Crystal & Space group & Functional & Remark & B$_{0}$ [GPa] \\
\hline
TlPbRbBr$_{6}$ & P312 & GGA-PBEsol & - & 10 \\
Fe3Co2Pd & P4/mmm & PET-OMat-S (machine-learned potential) & - & 173 \\
Au$_{3}$Ca$_{3}$PSb$_{2}$ & P-62m & GGA-PBEsol & - & 72 \\
Au$_{5}$Pd$_{4}$Sc & P-1 & MACE-MPA-0 (machine-learned potential) & - & 142 \\
Ta3Ni2 & I4/mmm & SevenNet-0 (machine-learned potential) & - & 217 \\
Mo$_{2}$Ti & I4/mmm & MACE-MPA-0 (machine-learned potential) & - & 224 \\
IrPbNaH$_{6}$ & F-43m & MACE-MPA-0 (machine-learned potential) & - & 51 \\
WIr2Al8 & Immm & MACE-MPA-0 (machine-learned potential) & - & 173 \\
HfCo2B2 & I4/mmm & GGA-PBEsol & - & 267 \\
ZnAg$_{2}$La$_{3}$ & P4/mmm & GGA-PBEsol & - & 56 \\
Pd$_{3}$Ag$_{5}$Pt$_{2}$Nb$_{2}$ & Cm & r²SCAN & - & 158 \\
VMnRbBr$_{6}$ & P312 & GGA-PBEsol & - & 16 \\
AlPd$_{3}$ & Pm-3m & r²SCAN & - & 183 \\
ReCrRh$_{6}$As$_{8}$ & Cm & PET-OMat-S (machine-learned potential) & - & 143 \\
Ag$_{3}$Pd$_{5}$ & Cmmm & r²SCAN & - & 150 \\
EuHg3 & P63/mmc & GGA-PBEsol & not the ground state & 51 \\
MgTa2Se3S & Pmn21 & PET-MAD-S 1.6+D3(BJ) (machine-learned potential) & - & 82 \\
La4AsN3 & Pm-3m & MACE-MPA-0 (machine-learned potential) & - & 96 \\
ordered Hg$_{0.5}$Zn$_{0.5}$S$_{0.75}$Se$_{0.25}$ & Cm & SevenNet-0 (machine-learned potential) & - & 52 \\
CuAuPt$_{4}$Co$_{2}$ & P4mm & SevenNet-l3i5 (machine-learned potential) & - & 177 \\
Sn$_{4}$CuTi & P4/mcc & r²SCAN & - & 80 \\
CuAu$_{2}$Ti & P4/mmm & GGA-PBEsol & - & 157 \\
Nb$_{3}$GeC & Cmcm & PET-OMat-S (machine-learned potential) & - & 195 \\
Au6InSn3 & Cmc21 & GGA-PBEsol & - & 95 \\